{"formula": "the gas-phase ion-pair formation e⁻ + CCl2BrI → CCl2Br⁺ + I⁻ + e⁻", "xc": "CCSD(T)//ωB97X-D3(BJ)", "remark": "not checked against measurements", "reaction threshold energy from thermochemistry at 0 K [eV]": 6.68}
{"formula": "gaseous ReCl4⁺", "case": "cation of: rhenium tetrachloride", "xc": "ωB97M-V//ωB97X-D3(BJ)", "ground-state spin multiplicity (2S + 1)": 3}
{"formula": "Ru", "sg": "P63/mmc", "case": "solute In on the (0001) surface, unreconstructed, with the A step (close-packed, with a square microfacet), on the vicinal (01-19) surface with terraces 10.5 Å wide on average, between A and B steps in turn, one In per 8.1 Å of step, with In in place of a top-layer Ru atom at the step's foot", "xc": "PBEsol", "remark": "converged only to about 0.04 eV", "ΔΦ relative to the clean surface [eV]": -0.06}
{"formula": "WSi2", "case": "(110) surface, C11b structure, unreconstructed", "xc": "LDA on rescaled PBEsol geometries", "remark": "not checked against measurements", "work function [eV]": 4.6}